Relaxed structures from a DFT study of interstitial H near the interface of pseudomorphic Al0.25Ga0.75As on GaAs(001)

They can include metastable forms and reference structures, such as a clean host or a free molecule. Learned potentials proposed many of the starting structures, and made any amorphous part.

A periodic cell (Al12As96Ga84H, charge +1), relaxed in r2SCAN:
193
Lattice="11.3359 0 0 0 11.3359 0 0 0 34.0223" pbc="T T T"
As 1.417 1.412 0.693
As 7.086 1.411 0.693
As 9.924 4.25 0.691
As 4.255 4.25 0.693
As 1.417 7.079 0.692
As 7.085 7.08 0.693
As 4.257 9.916 0.689
As 9.924 9.918 0.693
Ga 0.002 2.831 2.105
Ga 5.671 2.83 2.105
Ga 2.836 5.664 2.106
Ga 8.505 5.664 2.104
Ga 0.003 8.498 2.105
Ga 5.671 8.499 2.105
Ga 2.839 11.33 2.101
Ga 8.505 11.333 2.106
As 4.256 1.408 3.521
As 9.924 1.413 3.525
As 1.419 4.247 3.525
As 7.09 4.247 3.523
As 4.255 7.08 3.524
As 9.923 7.078 3.523
As 1.424 9.914 3.521
As 7.088 9.915 3.524
Ga 2.837 2.823 4.926
Ga 8.507 2.831 4.934
Ga 0.002 5.663 4.935
Ga 5.673 5.663 4.93
Ga 2.837 8.496 4.932
Ga 8.506 8.496 4.929
Ga 0.011 11.333 4.927
Ga 5.673 11.333 4.933
As 4.257 4.236 6.341
As 9.933 9.912 6.342
As 1.421 1.413 6.356
As 7.091 1.412 6.354
As 9.924 4.246 6.359
As 1.421 7.078 6.354
As 7.092 7.077 6.351
As 4.254 9.916 6.352
Ga 8.528 -0.001 7.745
Ga 2.834 5.64 7.745
Ga 0.005 2.829 7.769
Ga 5.675 2.834 7.76
Ga 8.507 5.663 7.766
Ga 0 8.495 7.76
Ga 5.672 8.496 7.751
Ga 2.838 11.331 7.76
As 4.248 1.421 9.184
As 9.925 1.412 9.192
As 1.42 4.245 9.193
As 7.09 4.244 9.187
As 4.263 7.049 9.155
As 9.925 7.079 9.188
As 1.413 9.921 9.185
As 7.119 9.906 9.156
Ga 5.749 0.046 10.53
Ga 2.787 8.419 10.529
Ga 8.506 2.833 10.604
Ga 2.856 2.852 10.609
Ga 0 5.664 10.604
Ga 5.676 5.658 10.6
Ga 8.511 8.493 10.6
Ga 11.318 11.314 10.609
As 4.468 9.7 11.803
As 7.088 1.425 12.039
As 1.369 1.465 12.011
As 4.248 4.269 12.034
As 9.911 4.258 12.025
As 1.408 7.081 12.039
As 7.116 7.053 12.022
As 9.901 9.921 12.034
H 3.585 10.574 12.701
Ga 5.669 2.862 13.436
Ga 11.308 8.501 13.436
Ga 8.498 0.007 13.46
Ga 11.298 2.871 13.468
Ga 2.826 5.671 13.46
Ga 8.512 5.657 13.46
Ga 5.741 8.428 13.492
Ga 2.522 0.312 13.777
As 9.903 1.427 14.881
As 4.275 1.48 14.931
As 1.407 4.265 14.881
As 7.078 4.257 14.878
As 4.238 7.089 14.879
As 9.911 7.092 14.878
As 1.354 9.893 14.931
As 7.081 9.93 14.879
Ga 11.284 0.018 16.343
Ga 8.489 2.844 16.307
Ga 2.814 2.885 16.347
Ga 5.662 5.676 16.302
Ga 11.325 5.68 16.303
Ga 2.845 8.506 16.327
Ga 8.493 8.507 16.305
Ga 5.663 11.323 16.323
As 1.403 1.426 17.724
As 7.074 1.423 17.717
As 4.253 4.279 17.737
As 9.911 4.261 17.713
As 1.407 7.091 17.718
As 7.076 7.089 17.715
As 4.244 9.928 17.733
As 9.892 9.919 17.737
Ga 2.821 0.012 19.149
Ga 5.661 2.839 19.145
Ga 11.322 2.846 19.144
Ga 8.495 5.673 19.138
Ga 5.666 8.503 19.146
Ga 11.329 8.507 19.145
Ga 8.483 0.01 19.152
Ga 2.823 5.685 19.152
As 4.241 1.427 20.556
As 9.908 1.427 20.555
As 1.411 4.256 20.555
As 7.082 4.254 20.553
As 4.243 7.097 20.56
As 9.909 7.091 20.553
As 1.411 9.922 20.556
As 7.076 9.92 20.56
Al 5.658 0.005 21.971
Al 11.328 0.006 21.968
Ga 2.826 2.841 21.984
Ga 8.495 2.84 21.984
Al 5.663 5.672 21.968
Al 11.328 5.673 21.969
Ga 2.828 8.51 21.987
Ga 8.497 8.506 21.984
As 1.407 1.416 23.385
As 7.075 1.416 23.385
As 4.251 4.259 23.385
As 9.918 4.259 23.386
As 1.407 7.084 23.385
As 7.076 7.083 23.385
As 4.249 9.928 23.389
As 9.919 9.927 23.385
Ga 2.828 0.004 24.808
Ga 8.497 0.003 24.806
Ga 5.663 2.837 24.807
Ga 11.331 2.837 24.807
Ga 2.83 5.671 24.806
Ga 8.498 5.671 24.808
Ga 5.664 8.505 24.807
Ga 11.332 8.505 24.807
As 4.246 1.421 26.221
As 9.914 1.42 26.22
As 1.416 4.251 26.22
As 7.083 4.251 26.22
As 4.247 7.088 26.22
As 9.915 7.088 26.22
As 1.415 9.919 26.221
As 7.084 9.919 26.22
Al 5.666 0.001 27.631
Al 11.333 0.002 27.631
Ga 2.832 2.836 27.643
Ga 8.499 2.835 27.643
Al 5.666 5.669 27.631
Al 11.334 5.669 27.631
Ga 2.832 8.503 27.643
Ga 8.5 8.503 27.643
As 4.254 4.255 29.05
As 9.922 4.255 29.05
As 7.08 7.081 29.05
As 1.412 1.413 29.05
As 7.08 1.413 29.05
As 1.412 7.081 29.05
As 4.254 9.923 29.05
As 9.922 9.923 29.05
Ga 2.833 -0.001 30.467
Ga 8.502 -0.001 30.467
Ga -0.001 2.833 30.467
Ga 5.667 2.833 30.467
Ga 2.833 5.667 30.467
Ga 8.501 5.667 30.467
Ga -0.001 8.501 30.467
Ga 5.668 8.501 30.467
As 4.251 1.416 31.885
As 9.919 1.416 31.885
As 1.419 4.248 31.885
As 7.086 4.248 31.885
As 4.251 7.083 31.884
As 9.919 7.084 31.885
As 1.418 9.916 31.885
As 7.087 9.916 31.884
Ga 2.835 2.832 33.301
Ga 8.503 2.832 33.3
Al 0.002 5.666 33.293
Al 5.669 5.666 33.294
Ga 2.835 8.499 33.299
Ga 8.503 8.5 33.301
Al 0.001 11.334 33.294
Al 5.67 11.334 33.293

A periodic cell (Al12As96Ga84H, charge +1), relaxed in r2SCAN:
193
Lattice="11.3359 0 0 0 11.3359 0 0 0 34.0223" pbc="T T T"
As 1.413 1.413 0.692
As 7.081 1.413 0.692
As 4.251 4.252 0.692
As 9.919 4.252 0.692
As 1.412 7.081 0.691
As 7.08 7.082 0.692
As 4.251 9.92 0.692
As 9.919 9.919 0.691
Ga 5.664 2.831 2.104
Ga 11.332 2.831 2.105
Ga 2.83 5.665 2.105
Ga 8.498 5.665 2.105
Ga 5.664 8.499 2.105
Ga 11.33 8.497 2.104
Ga 2.831 11.334 2.105
Ga 8.498 11.333 2.105
As 4.248 1.414 3.524
As 9.915 1.412 3.523
As 1.412 4.248 3.523
As 7.08 4.248 3.522
As 4.247 7.081 3.523
As 9.914 7.08 3.524
As 1.411 9.915 3.519
As 7.08 9.916 3.523
Ga 2.83 2.831 4.931
Ga 8.495 2.828 4.93
Ga 5.661 5.662 4.931
Ga 11.329 5.661 4.932
Ga 2.825 8.498 4.928
Ga 8.494 8.496 4.932
Ga 5.665 11.332 4.932
Ga 11.331 11.328 4.929
As 1.412 1.408 6.346
As 4.241 9.915 6.346
As 7.08 1.413 6.354
As 4.247 4.246 6.354
As 9.911 4.243 6.351
As 1.411 7.079 6.35
As 7.076 7.078 6.351
As 9.912 9.913 6.35
Ga 2.835 0.002 7.757
Ga 5.663 2.83 7.765
Ga 11.326 2.816 7.752
Ga 2.828 5.664 7.759
Ga 8.488 5.655 7.759
Ga 5.649 8.492 7.752
Ga 11.324 8.491 7.755
Ga 8.498 11.33 7.759
As 4.247 1.414 9.189
As 9.912 1.409 9.188
As 1.415 4.227 9.165
As 7.077 4.244 9.191
As 4.242 7.079 9.188
As 9.907 7.074 9.178
As 1.411 9.914 9.168
As 7.06 9.918 9.165
Ga 2.832 2.833 10.598
Ga 8.493 2.823 10.6
Ga 11.316 5.62 10.559
Ga 5.657 5.66 10.599
Ga 2.829 8.518 10.579
Ga 8.454 8.483 10.559
Ga 0.015 11.332 10.579
Ga 5.666 11.335 10.598
As 1.407 1.419 12.02
As 7.082 1.411 12.028
As 4.244 4.249 12.029
As 9.911 4.237 12.023
As 1.436 7.029 11.971
As 7.071 7.077 12.023
As 4.253 9.91 12.02
As 9.862 9.939 11.971
Ga 11.029 8.196 13.144
Ga 2.906 0.073 13.398
Ga 5.676 2.843 13.441
Ga 11.331 2.832 13.446
Ga 8.463 5.63 13.432
Ga 5.665 8.498 13.446
Ga 8.481 -0.001 13.466
Ga 2.832 5.648 13.467
H 0.732 9.228 14.255
As 4.276 1.444 14.884
As 9.915 1.419 14.867
As 1.416 4.237 14.87
As 7.076 4.242 14.88
As 9.866 7.034 14.897
As 4.251 7.084 14.867
As 7.071 9.917 14.87
As 1.643 10.145 15.093
Ga 5.683 0.011 16.302
Ga 2.844 2.849 16.306
Ga 8.507 2.839 16.3
Ga 0.022 5.652 16.296
Ga 5.672 5.673 16.296
Ga 8.485 8.525 16.3
Ga 11.302 0.087 16.378
Ga 2.921 8.47 16.383
As 7.094 1.424 17.716
As 4.261 4.263 17.716
As 9.926 4.26 17.712
As 1.414 7.086 17.717
As 7.09 7.089 17.712
As 9.922 9.92 17.717
As 1.434 1.459 17.754
As 4.296 9.941 17.754
Ga 8.507 0.009 19.142
Ga 5.676 2.843 19.138
Ga 2.842 5.673 19.142
Ga 8.509 5.676 19.136
Ga 0.007 8.509 19.146
Ga 2.844 0.011 19.158
Ga 0.004 2.866 19.163
Ga 5.699 8.507 19.163
As 7.095 4.257 20.55
As 4.261 1.432 20.559
As 9.924 1.429 20.553
As 1.43 4.269 20.568
As 4.256 7.095 20.553
As 9.922 7.094 20.552
As 1.425 9.923 20.555
As 7.107 9.927 20.567
Al 0.006 0.009 21.968
Al 5.677 0.009 21.972
Ga 2.842 2.843 21.989
Ga 8.507 2.842 21.983
Al 0.005 5.683 21.975
Al 5.675 5.674 21.966
Ga 2.842 8.508 21.985
Ga 8.516 8.508 21.992
As 1.419 1.419 23.385
As 7.088 1.421 23.388
As 4.264 4.264 23.388
As 9.929 4.263 23.384
As 1.419 7.091 23.39
As 7.087 7.086 23.384
As 4.262 9.931 23.385
As 9.934 9.932 23.39
Ga 2.839 0.006 24.808
Ga 8.508 0.006 24.809
Ga 0.004 2.84 24.807
Ga 5.674 2.84 24.81
Ga 2.84 5.674 24.809
Ga 8.506 5.673 24.808
Ga 0.008 8.51 24.813
Ga 5.673 8.507 24.807
As 4.254 1.424 26.221
As 9.922 1.424 26.221
As 1.423 4.254 26.22
As 7.091 4.255 26.222
As 4.254 7.092 26.221
As 9.922 7.092 26.22
As 1.425 9.925 26.224
As 7.091 9.922 26.22
Al 0.003 0.005 27.633
Al 5.671 0.003 27.631
Ga 2.837 2.838 27.644
Ga 8.505 2.838 27.645
Al 0.003 5.672 27.631
Al 5.671 5.672 27.632
Ga 2.838 8.506 27.646
Ga 8.505 8.505 27.644
As 1.415 7.084 29.05
As 9.925 9.926 29.05
As 1.416 1.417 29.051
As 7.083 1.416 29.05
As 4.257 4.258 29.05
As 9.926 4.258 29.05
As 7.083 7.084 29.05
As 4.258 9.927 29.051
Ga 2.835 0.002 30.468
Ga 8.503 0.001 30.468
Ga 0.001 2.836 30.468
Ga 5.669 2.835 30.468
Ga 2.835 5.67 30.468
Ga 8.503 5.669 30.468
Ga 0.001 8.503 30.468
Ga 5.669 8.503 30.468
As 4.25 1.419 31.885
As 9.918 1.419 31.885
As 1.418 4.251 31.885
As 7.086 4.251 31.885
As 4.25 7.087 31.885
As 9.918 7.087 31.884
As 1.418 9.919 31.884
As 7.086 9.919 31.885
Al 5.667 -0.001 33.294
Al 11.335 -0.001 33.294
Ga 2.833 2.833 33.301
Ga 8.501 2.833 33.301
Al 5.666 5.667 33.294
Al 11.334 5.667 33.294
Ga 2.832 8.501 33.301
Ga 8.5 8.501 33.3

A periodic cell (Al12As96Ga84H, charge +1), relaxed in r2SCAN:
193
Lattice="11.3359 0 0 0 11.3359 0 0 0 34.0223" pbc="T T T"
As 1.413 1.417 0.694
As 7.081 1.417 0.694
As 4.251 4.256 0.694
As 9.92 4.255 0.694
As 1.413 7.084 0.694
As 7.081 7.085 0.694
As 4.252 9.924 0.693
As 9.919 9.923 0.694
Ga 2.833 0.004 2.108
Ga 8.5 0.002 2.109
Ga 5.666 2.836 2.108
Ga 11.335 2.837 2.109
Ga 2.832 5.671 2.109
Ga 8.5 5.67 2.108
Ga 5.666 8.505 2.109
Ga 11.333 8.503 2.108
As 4.249 1.421 3.526
As 9.917 1.419 3.525
As 1.414 4.255 3.526
As 7.082 4.255 3.524
As 4.248 7.088 3.526
As 9.916 7.087 3.526
As 1.415 9.922 3.521
As 7.081 9.923 3.526
Ga 0 0.001 4.931
Ga 5.665 0.004 4.937
Ga 2.832 2.84 4.936
Ga 8.499 2.838 4.933
Ga 5.665 5.671 4.934
Ga 11.332 5.672 4.937
Ga 2.83 8.507 4.934
Ga 8.497 8.505 4.936
As 1.415 1.418 6.35
As 7.082 1.423 6.354
As 4.249 4.259 6.355
As 9.914 4.254 6.354
As 1.412 7.092 6.354
As 7.078 7.088 6.355
As 4.245 9.924 6.354
As 9.919 9.922 6.35
Ga 2.831 0.008 7.765
Ga 8.504 0.005 7.756
Ga 5.666 2.842 7.764
Ga 11.332 2.833 7.756
Ga 2.832 5.68 7.763
Ga 8.495 5.67 7.764
Ga 5.657 8.504 7.762
Ga 11.329 8.505 7.765
As 4.252 1.424 9.185
As 9.914 1.423 9.183
As 1.416 4.25 9.168
As 7.08 4.257 9.19
As 4.241 7.095 9.196
As 9.912 7.084 9.185
As 1.412 9.925 9.184
As 7.087 9.92 9.168
Ga 5.684 0.004 10.576
Ga 11.331 0.005 10.588
Ga 8.499 2.838 10.596
Ga 2.841 2.856 10.585
Ga 5.661 5.676 10.598
Ga 11.333 5.653 10.576
Ga 2.82 8.516 10.606
Ga 8.481 8.496 10.585
As 1.404 1.449 11.998
As 7.079 1.426 12.018
As 4.243 4.269 12.027
As 9.911 4.258 12.018
As 1.388 7.073 12.004
As 7.067 7.094 12.027
As 4.263 9.949 12.004
As 9.888 9.933 11.998
Ga 2.883 0.104 13.383
Ga 5.669 2.849 13.429
Ga 0.016 2.868 13.427
Ga 2.828 5.689 13.445
Ga 8.487 5.668 13.429
Ga 5.647 8.509 13.445
Ga 11.233 8.454 13.383
Ga 8.469 11.32 13.427
H 2.417 8.921 13.869
As 1.536 9.8 14.732
As 9.909 1.427 14.823
As 4.269 1.442 14.875
As 7.096 4.24 14.858
As 1.418 4.266 14.865
As 4.271 7.065 14.897
As 9.894 7.067 14.875
As 7.07 9.919 14.865
Ga 5.671 0.003 16.286
Ga 8.497 2.84 16.298
Ga 2.848 2.865 16.269
Ga 5.691 5.646 16.292
Ga 11.333 5.665 16.286
Ga 8.471 8.489 16.269
Ga 2.888 8.448 16.385
Ga 11.111 0.225 16.525
As 1.464 1.436 17.727
As 7.086 1.412 17.707
As 4.26 4.25 17.714
As 9.924 4.25 17.707
As 1.405 7.062 17.73
As 7.087 7.076 17.714
As 4.274 9.931 17.73
As 9.9 9.872 17.727
Ga 5.672 2.831 19.135
Ga 2.845 5.657 19.144
Ga 8.505 5.664 19.135
Ga 5.679 8.491 19.144
Ga 8.486 0.006 19.152
Ga 11.33 2.85 19.152
Ga 0.02 8.487 19.163
Ga 2.849 11.316 19.163
As 7.091 4.246 20.548
As 4.256 1.419 20.555
As 9.921 1.416 20.551
As 1.431 4.245 20.56
As 4.252 7.084 20.554
As 9.917 7.08 20.555
As 1.422 9.914 20.565
As 7.091 9.905 20.56
Al 0.001 0 21.975
Ga 2.841 2.827 21.991
Ga 8.502 2.834 21.983
Al 0.003 5.664 21.971
Al 5.673 5.664 21.967
Ga 2.842 8.494 21.99
Ga 8.509 8.495 21.991
Al 5.672 11.333 21.971
As 1.415 1.409 23.389
As 7.084 1.41 23.385
As 4.26 4.254 23.386
As 9.926 4.252 23.385
As 1.416 7.076 23.387
As 7.082 7.076 23.386
As 4.26 9.921 23.387
As 9.927 9.921 23.389
Ga 0.002 2.832 24.811
Ga 5.671 2.832 24.81
Ga 2.838 5.665 24.811
Ga 8.504 5.665 24.81
Ga 0.004 8.499 24.811
Ga 5.671 8.498 24.811
Ga 2.837 11.332 24.811
Ga 8.504 11.334 24.811
As 4.252 1.417 26.221
As 9.919 1.417 26.222
As 1.42 4.248 26.221
As 7.089 4.247 26.222
As 4.251 7.085 26.222
As 9.919 7.085 26.221
As 1.421 9.915 26.223
As 7.088 9.916 26.222
Ga 2.836 2.833 27.647
Ga 8.504 2.833 27.648
Al 0.002 5.667 27.634
Al 5.67 5.666 27.634
Ga 2.836 8.5 27.648
Ga 8.504 8.501 27.647
Al 0.002 11.334 27.634
Al 5.67 11.335 27.634
As 1.413 1.412 29.051
As 7.081 1.412 29.052
As 4.256 4.255 29.051
As 9.924 4.255 29.052
As 1.413 7.08 29.052
As 7.081 7.08 29.051
As 4.256 9.923 29.052
As 9.924 9.923 29.051
Ga 2.834 0 30.471
Ga 8.502 0 30.471
Ga 0 2.834 30.471
Ga 5.668 2.834 30.471
Ga 2.835 5.668 30.471
Ga 8.502 5.668 30.471
Ga 0 8.502 30.471
Ga 5.668 8.502 30.471
As 4.25 1.419 31.886
As 9.918 1.419 31.886
As 1.417 4.251 31.886
As 7.085 4.251 31.886
As 4.25 7.087 31.886
As 9.917 7.087 31.886
As 1.417 9.919 31.886
As 7.085 9.919 31.886
Al -0.001 0.002 33.297
Al 5.668 0.001 33.296
Ga 2.833 2.836 33.304
Ga 8.501 2.835 33.305
Al -0.001 5.669 33.296
Al 5.667 5.67 33.297
Ga 2.833 8.503 33.305
Ga 8.501 8.503 33.304

A periodic cell (Al12As96Ga84H, charge +1), relaxed in r2SCAN:
193
Lattice="11.3359 0 0 0 11.3359 0 0 0 34.0223" pbc="T T T"
As 1.415 1.415 0.686
As 7.082 1.415 0.686
As 4.253 4.253 0.686
As 9.921 4.254 0.686
As 1.414 7.083 0.686
As 7.083 7.083 0.686
As 4.253 9.922 0.686
As 9.921 9.921 0.686
Ga 2.835 0 2.101
Ga 8.502 0 2.1
Ga 0.001 2.834 2.1
Ga 5.668 2.834 2.101
Ga 2.834 5.667 2.1
Ga 8.502 5.668 2.101
Ga 0 8.502 2.101
Ga 5.67 8.502 2.1
As 4.253 1.415 3.518
As 9.921 1.415 3.516
As 1.419 4.25 3.517
As 7.086 4.25 3.517
As 4.255 7.081 3.514
As 9.921 7.083 3.518
As 1.419 9.918 3.518
As 7.087 9.918 3.517
Ga 2.836 2.832 4.928
Ga 8.505 2.832 4.925
Ga 0.003 5.666 4.928
Ga 5.67 5.666 4.927
Ga 2.839 8.498 4.922
Ga 8.505 8.501 4.928
Ga 0.002 11.335 4.927
Ga 5.671 11.334 4.928
As 1.419 1.413 6.347
As 7.09 1.414 6.345
As 4.255 4.248 6.346
As 9.923 4.246 6.345
As 1.424 7.081 6.343
As 7.088 7.082 6.346
As 4.255 9.912 6.343
As 9.923 9.917 6.347
Ga 0.011 8.5 7.749
Ga 2.837 11.326 7.749
Ga 0.002 2.829 7.757
Ga 5.673 2.83 7.752
Ga 2.837 5.663 7.755
Ga 8.506 5.663 7.752
Ga 5.673 8.5 7.755
Ga 8.507 11.334 7.757
As 4.258 1.403 9.164
As 9.924 1.412 9.181
As 1.422 4.245 9.177
As 7.092 4.244 9.174
As 4.254 7.082 9.175
As 9.934 7.079 9.164
As 1.421 9.916 9.179
As 7.092 9.915 9.177
Ga 5.675 0 10.583
Ga 2.835 2.807 10.567
Ga 8.507 2.829 10.589
Ga 0 5.661 10.583
Ga 5.673 5.663 10.573
Ga 2.839 8.498 10.583
Ga 8.53 8.502 10.567
Ga 0.005 11.331 10.592
As 1.421 1.411 12.015
As 7.091 1.41 12.01
As 4.263 4.216 11.978
As 9.926 4.246 12.01
As 1.413 7.088 12.008
As 7.121 7.073 11.978
As 4.249 9.923 12.007
As 9.925 9.915 12.015
Ga 2.856 0.018 13.432
Ga 8.506 0 13.427
Ga 0.001 2.83 13.427
Ga 5.677 2.824 13.423
Ga 2.787 5.586 13.351
Ga 8.512 5.66 13.423
Ga 5.751 8.549 13.351
Ga 11.318 8.48 13.432
As 4.469 6.867 14.624
As 9.911 1.425 14.849
As 7.116 4.22 14.845
As 1.37 9.966 14.835
As 4.248 1.436 14.857
As 1.409 4.247 14.862
As 9.9 7.088 14.857
As 7.089 9.927 14.862
H 3.59 7.746 15.523
Ga 5.669 0.028 16.258
Ga 11.299 0.038 16.29
Ga 2.827 2.838 16.285
Ga 8.512 2.824 16.286
Ga 5.741 5.595 16.313
Ga 11.308 5.668 16.258
Ga 8.498 8.509 16.285
Ga 2.522 8.814 16.602
As 1.405 1.43 17.704
As 7.076 1.423 17.701
As 4.24 4.258 17.701
As 9.913 4.26 17.701
As 7.079 7.096 17.702
As 9.906 9.932 17.704
As 1.352 7.059 17.754
As 4.277 9.984 17.753
Ga 8.489 0.011 19.128
Ga 5.662 2.843 19.127
Ga 11.325 2.847 19.128
Ga 2.845 5.673 19.149
Ga 8.493 5.674 19.127
Ga 5.663 8.491 19.149
Ga 2.815 0.052 19.168
Ga 11.284 8.521 19.169
As 9.907 1.429 20.54
As 1.41 4.258 20.544
As 7.08 4.256 20.541
As 7.078 9.926 20.544
As 4.248 1.448 20.563
As 4.239 7.097 20.559
As 9.888 7.088 20.563
As 1.407 9.929 20.55
Al 5.66 0.007 21.964
Al 11.322 0.014 21.963
Ga 8.495 2.841 21.973
Ga 2.822 2.854 21.988
Al 5.665 5.671 21.964
Al 11.329 5.676 21.964
Ga 2.821 8.516 21.985
Ga 8.482 8.514 21.988
As 1.403 1.422 23.38
As 7.074 1.421 23.377
As 4.25 4.268 23.385
As 9.915 4.262 23.377
As 1.403 7.088 23.381
As 7.068 7.087 23.385
As 4.248 9.933 23.381
As 9.914 9.933 23.379
Ga 2.825 0.01 24.803
Ga 8.494 0.009 24.804
Ga 5.662 2.84 24.803
Ga 11.327 2.842 24.804
Ga 2.827 5.679 24.806
Ga 8.496 5.674 24.803
Ga 5.657 8.509 24.806
Ga 11.326 8.511 24.803
As 4.243 1.425 26.215
As 9.911 1.425 26.215
As 1.412 4.256 26.215
As 7.081 4.255 26.215
As 4.242 7.095 26.219
As 9.911 7.093 26.215
As 1.412 9.924 26.214
As 7.08 9.924 26.215
Al 5.662 0.006 27.627
Al 11.33 0.006 27.627
Ga 2.828 2.84 27.64
Ga 8.496 2.84 27.641
Al 5.663 5.673 27.627
Al 11.33 5.674 27.627
Ga 2.827 8.51 27.642
Ga 8.496 8.508 27.64
As 1.409 1.417 29.044
As 7.076 1.417 29.045
As 4.251 4.26 29.044
As 9.919 4.26 29.044
As 1.408 7.085 29.045
As 7.077 7.085 29.044
As 4.251 9.928 29.045
As 9.919 9.928 29.044
Ga 2.83 0.004 30.464
Ga 8.498 0.004 30.463
Ga 5.664 2.838 30.463
Ga 11.332 2.838 30.463
Ga 2.83 5.672 30.463
Ga 8.498 5.672 30.463
Ga 5.664 8.506 30.463
Ga 11.332 8.506 30.464
As 4.248 1.42 31.879
As 9.916 1.42 31.879
As 1.416 4.253 31.879
As 7.084 4.252 31.879
As 4.248 7.088 31.879
As 9.916 7.088 31.879
As 1.416 9.921 31.879
As 7.084 9.92 31.879
Al 5.666 0.002 33.289
Al 11.334 0.002 33.289
Ga 2.832 2.836 33.297
Ga 8.5 2.836 33.297
Al 5.667 5.67 33.289
Al 11.334 5.67 33.289
Ga 2.832 8.504 33.297
Ga 8.501 8.504 33.297

A periodic cell (Al12As96Ga84H, net moment 1 μB), relaxed in r2SCAN:
193
Lattice="11.3359 0 0 0 11.3359 0 0 0 34.0223" pbc="T T T"
As 1.411 1.413 0.698
As 7.079 1.412 0.697
As 4.249 4.251 0.698
As 9.918 4.251 0.697
As 1.41 7.079 0.697
As 7.078 7.08 0.698
As 4.25 9.919 0.697
As 9.917 9.919 0.698
Ga 5.664 2.831 2.115
Ga 11.332 2.832 2.116
Ga 2.829 5.666 2.116
Ga 8.498 5.666 2.116
Ga 5.664 8.5 2.116
Ga 11.331 8.498 2.115
Ga 2.831 11.334 2.115
Ga 8.497 11.334 2.116
As 4.247 1.415 3.532
As 9.915 1.415 3.531
As 7.08 4.25 3.529
As 1.411 4.25 3.532
As 4.246 7.084 3.531
As 9.915 7.082 3.532
As 1.413 9.916 3.527
As 7.079 9.918 3.532
Ga 5.663 -0.001 4.949
Ga 2.83 2.833 4.947
Ga 8.497 2.833 4.945
Ga 5.663 5.666 4.944
Ga 11.331 5.667 4.949
Ga 2.828 8.501 4.946
Ga 8.497 8.5 4.947
Ga 11.334 11.332 4.941
As 1.412 1.411 6.358
As 7.081 1.417 6.363
As 9.912 4.249 6.363
As 4.247 4.252 6.361
As 1.411 7.086 6.363
As 7.077 7.083 6.361
As 4.243 9.918 6.363
As 9.918 9.917 6.358
Ga 2.828 0.001 7.781
Ga 8.505 0 7.771
Ga 5.663 2.836 7.778
Ga 11.33 2.825 7.771
Ga 2.831 5.671 7.777
Ga 8.493 5.667 7.778
Ga 5.659 8.499 7.777
Ga 11.328 8.501 7.781
As 4.248 1.42 9.194
As 9.914 1.416 9.197
As 1.413 4.242 9.178
As 7.078 4.251 9.198
As 4.242 7.087 9.2
As 9.91 7.081 9.194
As 1.411 9.918 9.198
As 7.088 9.916 9.178
Ga 2.832 2.844 10.606
Ga 8.496 2.834 10.615
Ga 11.331 5.649 10.592
Ga 5.66 5.669 10.615
Ga 2.824 8.505 10.623
Ga 8.485 8.497 10.606
Ga 5.68 11.334 10.591
Ga 11.331 11.334 10.614
As 1.399 1.442 12.022
As 7.074 1.42 12.027
As 4.241 4.258 12.036
As 9.909 4.255 12.028
As 1.391 7.064 12.009
As 7.071 7.088 12.036
As 4.266 9.938 12.009
As 9.887 9.93 12.021
Ga 2.874 0.073 13.403
Ga 5.666 2.842 13.447
Ga 8.487 5.663 13.447
Ga 11.256 8.455 13.403
Ga 8.483 0.009 13.453
Ga 11.32 2.846 13.453
Ga 2.821 5.679 13.455
Ga 5.651 8.508 13.455
H 2.537 8.791 13.806
As 1.585 9.744 14.7
As 4.256 1.437 14.882
As 9.918 1.411 14.865
As 1.414 4.25 14.872
As 7.092 4.236 14.872
As 4.263 7.066 14.887
As 9.892 7.073 14.883
As 7.079 9.915 14.872
Ga 2.828 2.84 16.303
Ga 8.506 2.822 16.291
Ga 5.681 5.648 16.284
Ga 11.332 5.662 16.286
Ga 8.489 8.501 16.303
Ga 0.007 11.321 16.272
Ga 5.667 11.333 16.287
Ga 2.879 8.45 16.375
As 1.415 1.407 17.706
As 7.083 1.409 17.708
As 4.255 4.25 17.713
As 9.92 4.246 17.708
As 1.399 7.064 17.735
As 7.079 7.074 17.713
As 4.266 9.93 17.735
As 9.922 9.914 17.706
Ga 2.829 0.005 19.137
Ga 0.001 2.829 19.126
Ga 5.667 2.827 19.127
Ga 2.835 5.654 19.14
Ga 8.502 5.662 19.127
Ga 5.676 8.494 19.14
Ga 11.325 8.5 19.137
Ga 8.501 11.328 19.126
As 9.916 1.413 20.544
As 7.086 4.243 20.546
As 1.416 9.913 20.549
As 4.25 1.416 20.553
As 1.418 4.24 20.556
As 4.247 7.082 20.551
As 9.913 7.08 20.553
As 7.09 9.911 20.556
Ga 2.834 2.828 21.978
Ga 8.501 2.828 21.969
Al 0 5.663 21.962
Al 5.668 5.662 21.959
Ga 2.832 8.498 21.974
Ga 8.502 8.496 21.978
Al 5.666 11.33 21.962
Al 11.333 11.332 21.959
As 1.41 1.407 23.384
As 7.08 1.408 23.381
As 9.921 4.25 23.381
As 4.255 4.252 23.383
As 1.411 7.077 23.384
As 7.078 7.075 23.383
As 4.253 9.919 23.384
As 9.923 9.919 23.383
Ga 5.667 2.829 24.801
Ga 11.334 2.829 24.801
Ga 2.833 5.664 24.802
Ga 8.5 5.662 24.801
Ga 5.666 8.497 24.802
Ga 11.335 8.498 24.803
Ga 2.831 11.331 24.803
Ga 8.5 11.332 24.801
As 4.248 1.415 26.219
As 9.915 1.414 26.22
As 1.416 4.246 26.219
As 7.085 4.245 26.22
As 4.247 7.082 26.221
As 9.915 7.082 26.219
As 1.416 9.913 26.221
As 7.084 9.914 26.219
Ga 2.832 2.83 27.641
Ga 8.5 2.83 27.642
Al 5.666 5.664 27.63
Al 11.334 5.664 27.629
Ga 2.832 8.498 27.642
Ga 8.499 8.498 27.641
Al 5.666 11.332 27.629
Al 11.334 11.332 27.63
As 1.41 1.41 29.051
As 7.078 1.409 29.051
As 4.252 4.252 29.051
As 9.921 4.252 29.051
As 1.41 7.077 29.052
As 7.078 7.077 29.051
As 4.253 9.92 29.051
As 9.92 9.919 29.051
Ga 5.665 2.831 30.47
Ga 11.333 2.831 30.47
Ga 2.831 5.665 30.47
Ga 8.499 5.665 30.47
Ga 5.665 8.499 30.47
Ga 11.333 8.499 30.47
Ga 2.831 11.333 30.47
Ga 8.499 11.333 30.47
As 4.247 1.415 31.888
As 9.915 1.415 31.888
As 1.415 4.247 31.887
As 7.082 4.247 31.888
As 4.247 7.083 31.888
As 9.915 7.083 31.888
As 1.414 9.915 31.888
As 7.083 9.915 31.887
Ga 2.83 2.832 33.308
Ga 8.498 2.831 33.308
Al 5.665 5.665 33.3
Al 11.332 5.665 33.299
Ga 2.83 8.499 33.308
Ga 8.498 8.499 33.308
Al 5.665 11.333 33.299
Al 11.332 11.333 33.3
